| Crystal | System | Method | Remark | log10(k_des/s⁻¹) of the gaseous product at 250 °C | lg of the reactive collision probability at the surface at 250 °C |
|---|---|---|---|---|---|
| amorphous SiO₂ with 4.1×10¹⁴ OH/cm² | reaction O-H* + Ru(EtCp)2 → O-Ru(EtCp)* + EtCpH (Ru(EtCp)2 = bis(ethylcyclopentadienyl)ruthenium) at a full inhibitor layer of 2,2,6,6-tetramethyl-3,5-heptanedione (enol) (bound by Hthd + OH* → C11H19O2* + H2O; 1.4 per nm²), 1.45 nm² periodic slab, gas held at 10 Pa | transition-state theory on r2SCAN+rVV10 | not checked against measurements; one patch of a glass that a learned potential made; the reference layer relaxed to a lower form; the slab has a lower form; with estimated vibrations | 5.2 | -31.9 |
| amorphous Al₂O₃ with 7.2×10¹⁴ OH/cm² | reaction O-H* + AlMe3 → O-AlMe2* + CH4 (AlMe3 = trimethylaluminium) at a full inhibitor layer of (dimethylamino)trimethylsilane (bound by SiMe3(NMe2) + H* → SiC3H9* + C2H7N; 2.7 per nm²), less one molecule per cell,, 1.11 nm² periodic slab, gas held at 10 Pa | transition-state theory on r2SCAN+rVV10 | not checked against measurements; one patch of a glass that a learned potential made; the slab has a lower form; with estimated vibrations | 11.8 | 0.0 |
| a-Si₃N₄ with an areal density of 4.3 per nm² for NH₂ and 4.3 per nm² for NH | reaction N-H* + RuCp2 → N-Ru(C5H5)* + CpH (RuCp2 = bis(cyclopentadienyl)ruthenium) at a full inhibitor layer of acetic acid (bound by AcOH + NH2* → C2H3O2* + NH3; 4.3 per nm²), 1.16 nm² periodic slab, gas held at 10 Pa | transition-state theory on r2SCAN+rVV10 | not checked against measurements; its edge-sharing tetrahedra may be unusually reactive; one patch of a glass that a learned potential made; the slab has a lower form; with estimated vibrations | 6.6 | -29.2 |
| amorphous HfO₂ with 6.7×10¹⁴ OH/cm² | reaction O-H* + Hf(MeCp)2Me(OMe) → O-Hf(MeCp)2Me* + MeOH (Hf(MeCp)2Me(OMe) = methoxo(methyl)bis(methylcyclopentadienyl)hafnium) at a full inhibitor layer of butanethiol (bound by BuSH + OH* → C4H9S* + H2O; 3.3 per nm²), less one molecule per cell,, 1.19 nm² periodic slab, gas held at 10 Pa | transition-state theory on r2SCAN+rVV10 | not checked against measurements; one patch of a glass that a learned potential made; with estimated vibrations | 9.9 | -4.6 |